Computed values

ordered ZnCl1.5Br0.5 [Pmm2] by rVV10 (remark: without LO-TO splitting) => maximum zone-center phonon frequency (no LO-TO splitting) 290 cm-1